DFT results

compound; symmetry; case; method; magnetic moment [μ_B/atom]
NaRuBiSbO6; R3; biaxially strained by +1.2% in the (0001) plane; HSE06 hybrid DFT; 0.10